First-principles data

formula; system; method; remark; standard Gibbs free energy change at 25 °C [kJ mol⁻¹]
aqueous conversion of [V(C2H5O7P2)(OH)(H2O)3]⁻ (octahedral, triplet, ligand bound by 2 phosphoryl O, protonated at alcohol O and phosphoryl O) to [V(C2H5O7P2)(OH)(H2O)2]⁻ (octahedral, triplet, ligand bound by 3 phosphoryl O, protonated at alcohol O and phosphoryl O); "balanced by liquid water; ligand, in any protonation state: 1-hydroxyethane-1,1-diphosphonate"; ωB97M-V/SMD//B3LYP-D4 with no outer waters; not checked against measurements; 3.6
aqueous conversion of [Mo(C4H3O6)(OH)(H2O)2] (octahedral, triplet, ligand bound by 1 alcohol O and 2 carboxyl O, protonated at alcohol O) to [Mo(C4H4O6)(OH)2(H2O)] (octahedral, triplet, ligand bound by 1 alcohol OH and 2 carboxyl O, protonated at alcohol O and coordinated alcohol O); "balanced by liquid water; ligand, in any protonation state: L-tartrate"; ωB97M-V/SMD//B3LYP-D4 with no outer waters; not checked against measurements; 10.9